DFT results

PBE predicts that Ti2CN (#156) (+1.2% uniaxial deformation along [0001]) has an electronic DOS in a window of about ±0.4 eV centered on the Fermi energy of 0.318 states/eV per atom, a strain energy Es of 1.806 meV per atom and a σ (uniaxial, tension positive) of 5.306 GPa. LAK predicts that W3Nb3Co7 (R3m) has an electronic DOS in a window of about ±0.4 eV centered on the Fermi energy of 1.070 states/eV per atom. vdW-DF-C09 predicts that Ti3NiSi8 (Pm-3m) has an electronic DOS in a window of about ±0.4 eV centered on the Fermi energy of 0.646 states/eV per atom. WC gives VTi2WO8 (#47) an electronic DOS in a window of about ±0.4 eV centered on the Fermi energy of 0.497 states/eV per atom, a spin polarisation of the electronic states near the Fermi level of 49.91 % and a largest single-site spin moment (m_max) of 1.157 μB. PBEsol predicts that TiWO4 (#14) (+2% [100] uniaxial strain, lateral dimensions fixed) has an electronic DOS in a window of about ±0.4 eV centered on the Fermi energy of 0.561 states/eV per atom. PBE predicts that Ti6CN5 (#12) has an electronic DOS in a window of about ±0.4 eV centered on the Fermi energy of 0.391 states/eV per atom. TPSS gives V3Ti4N7 (#12) (+2% uniaxial deformation along [100]) an electronic DOS in a window of about ±0.4 eV centered on the Fermi energy of 0.481 states/eV per atom. r2SCAN gives TaGeSi (#99) (at the lattice parameters of WGeSi) an electronic DOS in a window of about ±0.4 eV centered on the Fermi energy of 0.245 states/eV per atom.